Calculated properties

## Cd4Rb2Cs2Sb3As (space group I4mm)
HSE results
mixing energy relative to CsRbCd2Sb2 and CsRbCd2As2 in the P4mm structure: 7.673 meV per atom